DFT results

| compound | symmetry | theory | remark | r²SCAN+U emission energy Eem of Mn²⁺ [eV] |
|---|---|---|---|---|
| WCdMg2O6 | #146 | r²SCAN+U, scaled to measurement | - | 1.62 |
| WZnSr2O6 | #14 | r²SCAN+U, scaled to measurement | relaxed in a mixed state, so perhaps too high | 1.52 |
| CaO | - | r²SCAN+U, scaled to measurement | - | 2.04 |
| Sr3Ga2O6 | R-3c | r²SCAN+U, scaled to measurement | - | 2.17 |
| Nb2ZrZnO8 | #3 | r²SCAN+U, scaled to measurement | - | 1.89 |
| corundum-type Ta2Mg4O9 | - | r²SCAN+U, scaled to measurement | - | 1.68 |
| Al2MgS4 | #62 | r²SCAN+U, scaled to measurement | - | 1.79 |
| Mg2GeS4 | Pnma | r²SCAN+U, scaled to measurement | - | 1.71 |
| ordered Mg0.8Zn0.2Se | #160 | r²SCAN+U, scaled to measurement | - | 2.34 |
| monoclinic WMgO4 | - | r²SCAN+U, scaled to measurement | - | 1.77 |
| MgSbF5 | #62 | r²SCAN+U, scaled to measurement | - | 2.06 |
| VMgLiO4 | #63 | r²SCAN+U, scaled to measurement | relaxed in a mixed state, so perhaps too high | 1.84 |